Calculated properties

At the r²SCAN level, trigonal BP2Sc in P3m1, #156 shows a DOS(EF) of 0.545 states/eV per atom and a Fermi velocity averaged over the Fermi surface of 2.707 10⁵ m/s.
At the GGA-PBE level, rhombohedral CGeSi2 in R3m, #160 (+1.5% uniaxial strain along [0001]) shows a DOS(EF) of 0.227 states/eV per atom, a Fermi velocity averaged over the Fermi surface of 7.626 10⁵ m/s, a strain energy of 1.535 meV/atom and a uniaxial stress σ (positive in tension) of 2.325 GPa.
According to GGA-PBE, rhombohedral AsGaInSb in R3m, #160 has a DOS(EF) of 0.103 states/eV per atom.
At the AM05 level, orthorhombic MgCoAu intermetallic in Amm2, #38 (at 5 GPa) shows a DOS(EF) of 0.838 states/eV per atom, a DOS spin polarization near EF of -57.19 % and a largest single-site spin moment (m_max) of 1.524 μ_B.
According to GGA-PBEsol, orthorhombic barium silicide BaSi in Cmcm, #63 (on the lattice of BaGe) has a DOS(EF) of 0.291 states/eV per atom.
At the GGA-PBE level, monoclinic Ge2NiPt5Si2 in Cm, #8 (-3% biaxial strain in the (001) plane) shows a DOS(EF) of 0.316 states/eV per atom.
At the GGA-PBE level, Sc3TlN in Pm-3m shows a DOS(EF) of 0.478 states/eV per atom, a VRH shear modulus G of 78.63 GPa, a Hill-averaged Young's modulus of 188.6 GPa, an elastic stiffness c11 of 206.9 GPa, an elastic stiffness c12 of 53.37 GPa and an elastic stiffness c44 of 79.90 GPa.
At the rev-vdW-DF2 level, Hf2Si2Ge3C in Fmm2 shows a DOS(EF) of 0.465 states/eV per atom.
At the GGA-PBE level, hexagonal Pd2Cu2InGa intermetallic in P-6m2, #187 shows a DOS(EF) of 0.373 states/eV per atom.
According to rev-vdW-DF2, tetragonal Fe2CoNi intermetallic in P4/mmm, #123 (-2.25% uniaxial strain along [100], other dimensions held) has a DOS(EF) of 1.262 states/eV per atom, a Fermi velocity averaged over the Fermi surface of 2.692 10⁵ m/s, a DOS spin polarization near EF of -12.04 % and a largest single-site spin moment (m_max) of 2.346 μ_B.
According to GGA-PBEsol, orthorhombic EuPtAlGa2 intermetallic in Imm2, #44 has a DOS(EF) of 0.681 states/eV per atom, a DOS spin polarization near EF of 41.09 % and a largest single-site spin moment (m_max) of 6.646 μ_B.
According to GGA-PBE, hexagonal ordered W0.25Mo0.75N in P-6m2, #187 has a DOS(EF) of 0.336 states/eV per atom.